formula; symmetry; system; method; remark; ν_res for phonon scattering [THz]
3C-SiC; -; substitutional tellurium on the carbon site, net charge +2 e; r²SCAN + T-matrix; "not checked against measurements; the defect's scattering is probably a little low; a weak resonance can come from the cell's size"; 4.1
C; Fd-3m; Si on C's site, neutral; HSE06 (partly with r²SCAN force constants) + T-matrix; not checked against measurements; 13